{"formula": "Al₂BiLaO₆", "sg": "#155", "case": "+1.5% biaxial strain in (0001), no Poisson relaxation", "xc": "PBE", "CBM effective mass [m₀]": 0.34}
{"formula": "HfS₂SnTe₂", "sg": "#156", "case": "-0.5% (0001) biaxial strain", "xc": "PBE+D3(BJ)", "electronic density of states near the Fermi level (within about 0.2 eV) [states/eV per atom]": 0.289, "elastic strain energy [meV atom⁻¹]": 0.413, "mean in-plane normal stress in the tension-positive convention [GPa]": -0.497}
{"formula": "Mg3Zn3W2N8", "sg": "Pm", "case": "+1.5% biaxial strain in the (001) plane", "xc": "SevenNet-l3i5 (machine-learned potential)", "elastic strain energy [meV atom⁻¹]": 3.172, "mean in-plane normal stress in the tension-positive convention [GPa]": 2.591}
{"formula": "ordered Si₃.₅Ge₁.₅C₂", "sg": "#44", "xc": "MACE-MPA-0 (machine-learned potential)", "remark": "without LO-TO splitting", "highest optical phonon frequency at Γ [cm-1]": 595}
{"formula": "MnO₆Sr₃V", "sg": "#167", "xc": "PBE+U", "cell length a [angstrom]": 9.805, "lattice constant c [angstrom]": 11.09}
{"formula": "GeSiO4", "sg": "C2221", "case": "-1% uniaxial strain along [001]", "xc": "PBEsol+D3(BJ)", "theoretical smallest direct gap [eV]": 4.196}
{"formula": "cubic BaO₃Zr", "sg": "#221", "case": "-1.5% (001) biaxial strain", "xc": "PBE0", "theoretical smallest direct gap [eV]": 5.695, "experimental value": "unstrained BaO3Zr (cubic perovskite, Pm-3m): smallest direct gap 5.3 eV (Gamma-Gamma)"}
{"formula": "CdO₆SnTi₂", "sg": "#146", "xc": "LAK", "theoretical smallest direct gap [eV]": 2.090}